Computed values

Crystal	Space group	Case	Method	Volume [Å³ per atom]
Zr8H9	No. 225	-	DFT-r2SCAN	12.6
Sr3Au2As2	Immm	no spin	DFT-PBE	27.8
LuCoGe2	Cmcm	-	DFT-r2SCAN	16.9
MoVGaO7	No. 6	-	DFT-PBE	31.1